Formula  Symmetry  Theory  Result
YO  R-3m  r²SCAN  4d-projected electron count per Y site in the occupied bands 1.5; centroid of the occupied Y 4d PDOS (E_F = 0) -3.74 eV; 2p-projected electron count per O site in the occupied bands 4.9; centroid of the occupied O 2p PDOS (E_F = 0) -5.17 eV
cubic InBi  Fm-3m  r2SCAN+rVV10  5s-projected electron count per In site in the occupied bands 1.3; centroid of the occupied In 5s PDOS (E_F = 0) -5.00 eV; 5p-projected electron count per In site in the occupied bands 1.7; 6s-projected electron count per Bi site in the occupied bands 1.7; centroid of the occupied Bi 6s PDOS (E_F = 0) -10.74 eV; 6p-projected electron count per Bi site in the occupied bands 3.2
tetragonal Ca2Cu3ZnGe4  P-4m2  r²SCAN  4p-projected electron count per Ge site in the occupied bands 3.5; centroid of the occupied Ge 4p PDOS (E_F = 0) -3.01 eV
Rb2Na4P6O18·6H2O  P-1  r²SCAN  2p-projected electron count per O site in the occupied bands 5.0; O 2p-band center vs. VBM (occupied states) -2.57 eV
tetragonal SrRh4Sn6  I-42m  r²SCAN  4d-projected electron count per Rh site in the occupied bands 8.5; centroid of the occupied Rh 4d PDOS (E_F = 0) -2.92 eV; 5s-projected electron count per Sn site in the occupied bands 1.5; centroid of the occupied Sn 5s PDOS (E_F = 0) -7.83 eV; 5p-projected electron count per Sn site in the occupied bands 2.6; centroid of the occupied Sn 5p PDOS (E_F = 0) -3.36 eV
tetragonal Hf4AgIn5  P4/mmm  r²SCAN  5p-projected electron count per In site in the occupied bands 2.3; centroid of the occupied In 5p PDOS (E_F = 0) -3.35 eV
cubic Cr6RuSi  Pm-3  r²SCAN  3d-projected electron count per Cr site in the occupied bands 5.1; centroid of the occupied Cr 3d PDOS (E_F = 0) -2.39 eV; 4d-projected electron count per Ru site in the occupied bands 7.3; centroid of the occupied Ru 4d PDOS (E_F = 0) -2.98 eV; 3p-projected electron count per Si site in the occupied bands 3.1; centroid of the occupied Si 3p PDOS (E_F = 0) -4.43 eV
rhombohedral YMg2Ag2Sn2  R-3m  r²SCAN  5p-projected electron count per Sn site in the occupied bands 3.6; centroid of the occupied Sn 5p PDOS (E_F = 0) -2.69 eV
orthorhombic Ti4GaC2  Cmcm  r²SCAN  2p-projected electron count per C site in the occupied bands 3.4; centroid of the occupied C 2p PDOS (E_F = 0) -3.23 eV
orthorhombic YAm4O9  Imm2  r²SCAN  2p-projected electron count per O site in the occupied bands 4.7; centroid of the occupied O 2p PDOS (E_F = 0) -3.54 eV
triclinic C8H14N4O4  P-1  r2SCAN+rVV10  2p-projected electron count per C site in the occupied bands 2.5; C 2p-band center vs. VBM (occupied states) -5.02 eV; 1s-projected electron count per H site in the occupied bands 0.5; H 1s-band center vs. VBM (occupied states) -6.76 eV; 2p-projected electron count per O site in the occupied bands 4.8; O 2p-band center vs. VBM (occupied states) -3.53 eV
rhombohedral SrNi2TeO6  R3  r2SCAN+U  2p-projected electron count per O site in the occupied bands 5.1; O 2p-band center vs. VBM (occupied states) -2.55 eV
tetragonal Y2RhZn  P4/mmm  r²SCAN  4d-projected electron count per Y site in the occupied bands 2.2; centroid of the occupied Y 4d PDOS (E_F = 0) -2.08 eV; 4d-projected electron count per Rh site in the occupied bands 8.4; centroid of the occupied Rh 4d PDOS (E_F = 0) -2.43 eV; 3d-projected electron count per Zn site in the occupied bands 9.9; centroid of the occupied Zn 3d PDOS (E_F = 0) -7.28 eV
monoclinic BiSn3Te6  P21/m  r2SCAN+rVV10  6s-projected electron count per Bi site in the occupied bands 2.0; centroid of the occupied Bi 6s PDOS (E_F = 0) -10.97 eV; 6p-projected electron count per Bi site in the occupied bands 2.6; 5s-projected electron count per Sn site in the occupied bands 1.7; centroid of the occupied Sn 5s PDOS (E_F = 0) -6.85 eV; 5p-projected electron count per Sn site in the occupied bands 2.1
Ba6Y2Fe4O15  P2/c  r2SCAN+U  2p-projected electron count per O site in the occupied bands 5.2; O 2p-band center vs. VBM (occupied states) -1.97 eV
tetragonal ordered Li3Mg0.2Cd0.8  P4/mmm  r²SCAN  4d-projected electron count per Cd site in the occupied bands 10; centroid of the occupied Cd 4d PDOS (E_F = 0) -8.97 eV